First-principles data

Compound & Space group & Case & Theory & Remark & Result \\
\hline
zincblende Ge0.5Si0.5 & F-43m & Al in an interstitial position, ordered approximant, net defect charge +1 e, 1×10²⁶ defects/m³, e-ph scattering omitted & PBEsol (partly with r2SCAN force constants) + T-matrix and Boltzmann transport & the same calculation in r2SCAN missed its lab check on dopants that give free carriers; from a small supercell, whose images affect the defect strongly; the real, disordered material conducts heat much less well & lattice contribution to thermal conductivity at 300 K including boundary scattering with L_b = 20 nm 7.39 W/m·K; lattice contribution to thermal conductivity at 300 K including boundary scattering with L_b = 100 nm 15.4 W/m·K; lattice contribution to thermal conductivity at 300 K including boundary scattering with L_b = 1000 nm 31.5 W/m·K \\
sapphire (aluminum(III) oxide) & - & In replacing Al, orientationally averaged, 1×10²⁰ cm⁻³ defects in the -2 charge state, In displaced from the lattice site on relaxation, without phonon–carrier scattering & HSE06 (partly with r2SCAN force constants) + T-matrix and Boltzmann transport & the same calculation in r2SCAN missed its lab check on dopants that give free carriers; may not be converged in the phonon mesh & lattice thermal conductivity at 300 K with defect scattering from the mass difference only 29.0 W/m·K \\
zinc monoxide (ZnO) & - & F replacing O, defect charge +1, conc. 1E20 cm-3, w/o free-carrier scattering, directional avg. & HSE06 (partly with r2SCAN force constants) + T-matrix and Boltzmann transport & the same calculation in r2SCAN missed its lab check on dopants that give free carriers; the defect's scattering is probably a little low & lattice contribution to thermal conductivity at 300 K including boundary scattering with L_b = 20 nm 9.67 W/m·K; lattice contribution to thermal conductivity at 300 K including boundary scattering with L_b = 100 nm 18.5 W/m·K; lattice contribution to thermal conductivity at 300 K including boundary scattering with L_b = 1000 nm 31.6 W/m·K \\
3C-SiC & F-43m & Ir on C's site, charge +1, no free-carrier scattering & r2SCAN + T-matrix and Boltzmann transport & this method missed its lab check on dopants that give free carriers; the defect's scattering is probably a little low; rough, as it's largely extrapolated to long waves & phonon thermal conductivity at 300 K and a defect density of 1 × 10²¹ cm⁻³ 41.8 W/m·K \\
c-boron nitride & - & Al in an interstitial position, charge state +3, free-carrier scattering neglected & r2SCAN + T-matrix and Boltzmann transport & this method missed its lab check on dopants that give free carriers; the defect's scattering is probably a little low & phononic thermal conductivity at 300 K with 1 × 10¹⁷ defects per cubic centimeter 811 W/m·K; 300 K lattice thermal conductivity at a defect density of 1E18 cm-3 779 W/m·K; 300 K lattice thermal conductivity at a defect density of 1E19 cm-3 598 W/m·K; k_ph (300 K, defect conc. 1e20 cm⁻³) 288 W/m·K; phonon thermal conductivity at 300 K and a defect density of 1 × 10²¹ cm⁻³ 110 W/m·K \\
monoclinic ZrO2 & P21/c & Al on Zr's site, charge -1, no free-carrier scattering, 1e20 defects/cm³, averaged over directions & PBEsol (partly with r2SCAN force constants) + T-matrix and Boltzmann transport & the same calculation in r2SCAN missed its lab check on dopants that give free carriers; the defect's scattering is probably a little low; the host's anharmonic force constants fit less well than usual & lattice thermal conductivity at 300 K with defect scattering from force-constant changes only 9.09 W/m·K \\
bixbyite diindium trioxide & Ia-3 & Au replacing In, S6 site of the In sublattice, net charge +2, 1x10^20 defects per cm^3, ignoring scattering by free electrons and holes & r2SCAN + T-matrix and Boltzmann transport & this method missed its lab check on dopants that give free carriers; the defect's scattering is probably a little low & lattice contribution to thermal conductivity at 300 K including boundary scattering with L_b = 20 nm 3.55 W/m·K; lattice contribution to thermal conductivity at 300 K including boundary scattering with L_b = 100 nm 5.83 W/m·K; lattice contribution to thermal conductivity at 300 K including boundary scattering with L_b = 1000 nm 9.74 W/m·K \\
gallium monophosphide (GaP) & - & La replacing Ga, neutral charge state, defect density 1×10²⁰ cm⁻³ & PBEsol (partly with r2SCAN force constants) + T-matrix and Boltzmann transport & the same calculation in r2SCAN missed its lab check; from a small supercell, whose images affect the defect strongly; rough, as an atom is too loosely held to be harmonic & lattice thermal conductivity at 300 K with defect scattering from the mass difference only 45.6 W/m·K; lattice thermal conductivity at 300 K with defect scattering from force-constant changes only 26.6 W/m·K \\